Calculated properties

Formula	System	Method	Remark	Result
underdense amorphous InGaZnO4 of density 4.75 g/cm³	O atom (neighbours Ga at 1.86 Å (which has 4 O), In at 2.11 Å (5 O), In at 2.11 Å (5 O); 2.7 Å from the defect) at an O vacancy holding two H (charge 0; as two H on metals; the missing O was bonded to 2 In, 1 Ga and 1 Zn; nearest metals In at 2.0 Å, Ga at 2.3 Å, Zn at 2.6 Å, In at 2.6 Å and Zn at 3.5 Å)	HSE06 on r²SCAN geometries	such values missed their lab check; a learned potential made the glass; includes a lasting rearrangement of the glass	¹⁷O quadrupolar coupling constant C_Q 5.63 MHz; quadrupolar asymmetry 0.56
amorphous oxide with a metal composition of In:Ga:Zn = 10:1:1	O atom (bonded to 3 In; 3.07 Å from the defect) at an O vacancy holding one H (charge -1; as H on metal; the missing O was bonded to 3 In; nearest metals In at 1.8 Å, In at 2.2 Å, In at 2.2 Å, In at 2.9 Å and In at 3.6 Å)	HSE06 on r²SCAN geometries	such values missed their lab check; a learned potential made the glass; it may ionize in a larger cell; metals trap two of the electrons, and in HSE06 such forms are almost never as stable as charge +1	¹⁷O quadrupolar coupling constant C_Q 4.09 MHz
amorphous GaZnO_x (Ga/Zn = 1/5)	O atom (bonded to 4 Zn; 3.78 Å from the defect) at interstitial H (charge +1; as a hydroxyl; nearest metals Zn at 2.3 Å, Zn at 2.4 Å, Zn at 2.4 Å, Ga at 2.6 Å and Zn at 3.1 Å)	HSE06 on r²SCAN geometries	such values missed their lab check; a learned potential made the glass; includes a lasting rearrangement of the glass	¹⁷O quadrupolar coupling constant C_Q -1.48 MHz
amorphous oxide with a metal composition of In:Ga:Zn = 2:1:3	O atom (bonded to 2 In, 1 Ga and 1 Zn; 2.90 Å from the defect) at an O vacancy (charge 0; the missing O was bonded to 2 In and 2 Zn; nearest metals In at 1.6 Å, Zn at 1.8 Å, In at 2.3 Å, Zn at 2.5 Å and Zn at 3.4 Å)	HSE06 on r²SCAN geometries	such values missed their lab check; a learned potential made the glass	¹⁷O quadrupolar coupling constant C_Q 1.77 MHz
amorphous oxide with a metal composition of In:Ga:Zn = 2:3:1	O atom (bonded to 1 In and 2 Ga; 2.73 Å from the defect) at interstitial H (charge +1; as a hydroxyl; nearest metals Ga at 2.5 Å, In at 2.6 Å, Ga at 2.7 Å, In at 2.9 Å and Ga at 2.9 Å)	LAK on r²SCAN geometries	such values missed their lab check; a learned potential made the glass	¹⁷O quadrupolar coupling constant C_Q 5.17 MHz
amorphous In-Ga-Zn oxide (In:Ga:Zn = 1:2:1)	O atom (bonded to 1 In, 2 Ga and 1 Zn; 3.61 Å from the defect) at interstitial H (charge -1; as H on metal; nearest metals Zn at 1.7 Å, Ga at 1.9 Å, Zn at 2.4 Å, Ga at 2.5 Å and In at 3.4 Å)	LAK on r²SCAN geometries	such values missed their lab check; a learned potential made the glass; usually not the lowest form at this charge	¹⁷O quadrupolar coupling constant C_Q -2.28 MHz
amorphous In-Ga-Zn oxide (In:Ga:Zn = 3:2:1)	O atom (bonded to 1 In and 2 Ga at 1.85 to 2.09 Å), defect-free, quenched sample 8	r²SCAN with semicore states	such values missed their lab check; a learned potential made the glass	¹⁷O quadrupolar coupling constant C_Q 4.79 MHz
amorphous GaZnO_x (Ga/Zn = 2/1)	O atom (bonded to 2 Ga and 1 Zn; 3.18 Å from the defect) at an O vacancy (charge 0; the missing O was bonded to 2 Ga and 1 Zn; nearest metals Ga at 1.5 Å, Ga at 1.7 Å, Zn at 2.6 Å, Zn at 3.2 Å and Ga at 3.6 Å)	r2SCAN meta-GGA	such values missed their lab check; a learned potential made the glass; the sign means little, as η is near 1	¹⁷O quadrupolar coupling constant C_Q 4.84 MHz; quadrupolar asymmetry 0.97